{"formula": "Sc3SeBr7", "sg": "P3m1", "xc": "r²SCAN+rVV10", "field gradient Vzz (Sc) [×10²¹ V/m²]": 0.28, "field gradient's asymmetry (Sc)": 0.76, "quadrupole coupling size (Sc) [MHz]": 1.47, "highest NQR line (Sc) [MHz]": 0.296, "field gradient Vzz (Se) [×10²¹ V/m²]": 0.33, "field gradient's asymmetry (Se)": 0.00}
{"formula": "RhTeS", "sg": "P2₁/c", "xc": "r2SCAN meta-GGA", "field gradient Vzz (Rh) [×10²¹ V/m²]": 4.54, "field gradient's asymmetry (Rh)": 0.54, "field gradient Vzz (Te) [×10²¹ V/m²]": 27.6, "field gradient's asymmetry (Te)": 0.61, "field gradient Vzz (S) [×10²¹ V/m²]": 5.43, "field gradient's asymmetry (S)": 0.53}
{"formula": "K₂MnIn₂O₆", "sg": "C2/m", "xc": "r²SCAN+U", "field gradient Vzz (K) [×10²¹ V/m²]": -4.94, "field gradient's asymmetry (K)": 0.07, "quadrupole coupling size (K) [MHz]": 7.21, "highest NQR line (K) [MHz]": 3.61, "field gradient Vzz (Mn) [×10²¹ V/m²]": 0.88, "field gradient's asymmetry (Mn)": 0.91}
{"formula": "PbBiInCl₆", "sg": "P3̄1c", "xc": "r²SCAN+rVV10", "field gradient Vzz (Pb) [×10²¹ V/m²]": 5.53, "field gradient's asymmetry (Pb)": 0.00, "field gradient Vzz (Bi) [×10²¹ V/m²]": 2.75, "field gradient's asymmetry (Bi)": 0.00, "quadrupole coupling size (Bi) [MHz]": 28.0, "highest NQR line (Bi) [MHz]": 4.67}
{"formula": "VAl", "sg": "P21/m", "xc": "r2SCAN meta-GGA", "field gradient Vzz (V) [×10²¹ V/m²]": 3.63, "field gradient's asymmetry (V)": 0.69, "quadrupole coupling size (V) [MHz]": 4.57, "highest NQR line (V) [MHz]": 0.930, "field gradient Vzz (Al) [×10²¹ V/m²]": 1.11, "field gradient's asymmetry (Al)": 0.71}
{"formula": "Rh4CuGa3", "sg": "Pmmm", "xc": "r2SCAN meta-GGA", "field gradient Vzz (Cu) [×10²¹ V/m²]": -1.35, "field gradient's asymmetry (Cu)": 0.43, "quadrupole coupling size (Cu) [MHz]": 7.21, "highest NQR line (Cu) [MHz]": 3.71}
{"formula": "K₂TiOSe₂", "sg": "C2/m", "xc": "r²SCAN+rVV10", "field gradient Vzz (Ti) [×10²¹ V/m²]": 4.71, "field gradient's asymmetry (Ti)": 0.89, "quadrupole coupling size (Ti) [MHz]": 28.1, "highest NQR line (Ti) [MHz]": 5.52, "field gradient Vzz (O) [×10²¹ V/m²]": -0.90, "field gradient's asymmetry (O)": 0.77}
{"formula": "Mn₂CrTe₄", "sg": "Imma", "xc": "r²SCAN+rVV10", "field gradient Vzz (Cr) [×10²¹ V/m²]": -0.91, "field gradient's asymmetry (Cr)": 0.36, "quadrupole coupling size (Cr) [MHz]": 3.30, "highest NQR line (Cr) [MHz]": 1.69}
{"formula": "FeNi₂Cu", "sg": "I4/mmm", "xc": "r2SCAN meta-GGA", "field gradient Vzz (Cu) [×10²¹ V/m²]": -0.88, "field gradient's asymmetry (Cu)": 0.00, "quadrupole coupling size (Cu) [MHz]": 4.70, "highest NQR line (Cu) [MHz]": 2.35}
{"formula": "PtAgZn₂", "sg": "Pmmm", "xc": "r2SCAN meta-GGA", "field gradient Vzz (Ag) [×10²¹ V/m²]": -4.70, "field gradient's asymmetry (Ag)": 0.66, "field gradient Vzz (Zn) [×10²¹ V/m²]": -1.82, "field gradient's asymmetry (Zn)": 0.18, "quadrupole coupling size (Zn) [MHz]": 5.35, "highest NQR line (Zn) [MHz]": 1.60}
{"formula": "Nb2Te6I", "sg": "P21/c", "xc": "r²SCAN+rVV10", "field gradient Vzz (I) [×10²¹ V/m²]": 29.2, "field gradient's asymmetry (I)": 0.92, "quadrupole coupling size (I) [MHz]": 486, "highest NQR line (I) [MHz]": 130}
{"formula": "Ag₄GaAl₂", "sg": "P3m1", "xc": "r2SCAN meta-GGA", "field gradient Vzz (Ga) [×10²¹ V/m²]": -4.18, "field gradient's asymmetry (Ga)": 0.01, "quadrupole coupling size (Ga) [MHz]": 17.3, "highest NQR line (Ga) [MHz]": 8.65}